First-principles data

B_{Si} in X2 phase yttrium monosilicate was studied in r2SCAN, against HSE06's band edges, where its defect's donor level, below the conduction-band bottom equals 4.86 eV, its defect's acceptor level, above the valence-band top equals 1.65 eV, its defect's deepest level, from the nearer band edge equals 1.65 eV, its peak of the defect's emission equals 3.48 eV and its defect's classical barrier to capture equals 2.10 eV.
Within r2SCAN+rVV10, V_{Ag}⁰ in BaAg4Te3 (P4/mmm, no. 123) is found to have a change of the net moment by a vacancy of 0.00 μB.
CaNi2SiP (P4/nmm) was studied in r2SCAN, where its formation energy equals -0.82 eV per atom.
Within LDA, Zr3ZnO (Cmcm, no. 63) is found to have a magnetic moment of 0.00 μB per atom.
Within r2SCAN+rVV10, Pb2Se5 (P1, no. 1) is found to have a calculated band gap of 0.27 eV.
AgCuHgGeS4 (I-4) was studied in an optimally tuned hybrid (PBE-based), where its tuned share of exact exchange at short range equals 25.0 % and its spread of the Wannier function that it's tuned on equals 2.09 Å².
Within r2SCAN+rVV10, Ca6Mg2Cd (P-62m) is found to have a shear modulus of 9 GPa and a Young's modulus of 25 GPa.
the (311) C15 Laves phase BaPd2 surface (Fd-3m, no. 227) was studied in r2SCAN, where its work function equals 2.80 eV.
Within r2SCAN, Na3AlAs2 (Ibam, no. 72) is found to have an energy of the cheapest swap of two unlike atoms of 1.53 eV.
Within r2SCANh, Ag8PbCd3Zn12Ga8S32 (P1, no. 1) is found to have a calculated band gap with spin-orbit coupling of 2.28 eV, a density of 4.57 g/cm³ and an energy above competing phases of 21 meV/atom.
Within r2SCAN, the (20-1) NbW4 surface (C2/m, no. 12) is found to have a work function of 4.29 eV.
Ca2Pd2Al (C2/c) was studied in r2SCAN+rVV10, where its bulk modulus equals 69 GPa.
Within r2SCAN, LiTmSiO4 (Pnma, no. 62) is found to have a formation energy of -3.30 eV per atom.
the (103) Sc2Ni3P4 surface (P-4m2, no. 115) (spin-paired calculation) was studied in r2SCAN, where its surface energy equals 1.19 J/m².
The (211) surface of Co2VGe (Fm-3m) was studied in r2SCAN, where its work function equals 4.26 eV.
Within r2SCAN, Re2B3 (P63/mmc) is found to have a density of 13.90 g/cm³, an energy above competing phases of 13 meV/atom, a cohesive energy of 7.06 eV/atom and a states at Fermi level of 0.29 per eV per atom.